According to LAK on r2SCAN geometries, an In atom (bonded to 4 O; to 5 O without the defect; 2.55 Å from the defect) at an O vacancy (charge +2; the missing O was bonded to 2 In and 1 Ga; nearest metals In at 2.4 Å, Ga at 2.5 Å, In at 2.6 Å, Ga at 3.2 Å and In at 3.4 Å) in InGaZnO4 (amorphous, low density, 5.24 g/cm³) (remark: such values missed their lab check, which had only other elements; a learned potential made the glass) has a ¹¹⁵In quadrupole coupling C_Q (eQV_zz/h) of 330 MHz.